Formula, System, Method, Remark, Result
a-InGaZnO (In:Ga:Zn = 3:2:1), "O atom (bonded to 1 In and 2 Ga; 2.50 Å from the defect) at an O vacancy holding one H (charge +1; as H on metal; the missing O was bonded to 1 In, 1 Ga and 1 Zn; nearest metals Ga at 1.8 Å, Zn at 1.9 Å, In at 2.3 Å, Ga at 3.2 Å and Ga at 3.5 Å)", r2SCAN, "not checked against measurements; a learned potential made the glass; without the cell's charged background, about 0.2 eV higher per unit of positive charge; with the core hole its sign may differ", initial-state O 1s binding-energy shift (relative to its element's mean in the defect-free film) 0.20 eV; initial-state O 1s binding-energy shift (relative to the same atom without the defect) 0.00 eV
amorphous gallium zinc oxide with an atomic Ga:Zn ratio of 2:1, "O atom (bonded to 2 Ga and 2 Zn; to 2 Ga and 1 Zn without the defect; 3.47 Å from the defect) at interstitial H (charge +1; as a hydroxyl; nearest metals Ga at 2.3 Å, Ga at 2.4 Å, Ga at 2.6 Å, Zn at 2.6 Å and Zn at 3.0 Å)", r2SCAN, "not checked against measurements; a learned potential made the glass; without the cell's charged background, about 0.2 eV higher per unit of positive charge; with the core hole its sign may differ", initial-state O 1s binding-energy shift (relative to its element's mean in the defect-free film) 0.96 eV; initial-state O 1s binding-energy shift (relative to the same atom without the defect) 0.81 eV
a-InGaZnO (In:Ga:Zn = 2:3:1), "O atom (bonded to 1 In and 3 Ga; 2.95 Å from the defect) at an O vacancy holding two H (charge +2; as one H on metal and a hydroxyl; the missing O was bonded to 1 In, 2 Ga and 1 Zn; nearest metals Ga at 1.8 Å, Ga at 2.3 Å, In at 2.4 Å, Zn at 2.8 Å and Ga at 3.4 Å)", r2SCAN, "not checked against measurements; a learned potential made the glass; without the cell's charged background, about 0.2 eV higher per unit of positive charge; with the core hole its sign may differ", initial-state O 1s binding-energy shift (relative to its element's mean in the defect-free film) 0.27 eV; initial-state O 1s binding-energy shift (relative to the same atom without the defect) -0.03 eV
amorphous gallium zinc oxide with an atomic Ga:Zn ratio of 5:1, "O atom (neighbours Ga at 1.87 Å (which has 5 O), Zn at 1.90 Å (3 O), Ga at 1.92 Å (6 O)), defect-free, quenched sample 4", r2SCAN, not checked against measurements; a learned potential made the glass, initial-state O 1s binding-energy shift (relative to its element's mean in the defect-free film) -0.26 eV